First-principles data

| compound | case | functional | remark | result |
|---|---|---|---|---|
| fcc Rh(111) / 4 atomic planes of fcc Ir(111) / fcc Rh(111) junction | stacked bottom to top, max. strain 0.8%, parallel close-packed directions, aligned electrodes | DFT-r2SCAN | an idealized interface; a lower structure may exist | net Bader charge per area of the lower Rh 0.5 e/nm²; net Bader charge per area of the Ir -1.1 e/nm²; net Bader charge per area of the upper Rh 0.5 e/nm² |
| the fcc Rh(111) / B20 CoSi(001) junction | listed from the bottom up, matched at 15:5 surface cells, strained by up to 1.6%, each crystal's close-packed rows turned from the last one's by 3° | DFT-r2SCAN | an idealized interface | net Bader charge per area of the lower Rh -3.4 e/nm²; net Bader charge per area of the upper CoSi 3.4 e/nm² |